Simulation summary

Within ωB97M-V//r2SCAN+rVV10, the reaction O-Sn(NMe2)3* + OH → O-Sn(NMe2)2(NMeCH2)* + H2O (hydrogen abstraction by a radical; following O-H* + Sn(NMe2)4 → O-Sn(NMe2)3* + HNMe2; the grafted Sn is bonded to one O of the surface) on hydroxylated α-cristobalite SiO₂(101) with 4.9 single silanols per nm² (A = 1.63 nm² per surface cell) (remark: not checked against measurements; depends on whether the radical takes a hydrogen bond; the surface has already gained unpaired spins) is found to have an activation barrier (from the adsorbed state) of 0.80 eV and an overall barrier (largest rise from any state to a later one, desorption included) of 0.80 eV.